First-principles data

r2SCAN+rVV10 gives amorphous B37Si34Ba29 oxynitride with 14% N (remark: a learned potential made the glass) an average bond length d_avg of 2.173 Å and a per-atom formation energy of -2.674 eV per atom.
r2SCAN+rVV10 gives non-crystalline Si0.63Mg0.21B0.16O1.22N0.32 (remark: a learned potential made the glass) an average bond length d_avg of 1.726 Å and a per-atom formation energy of -2.451 eV per atom.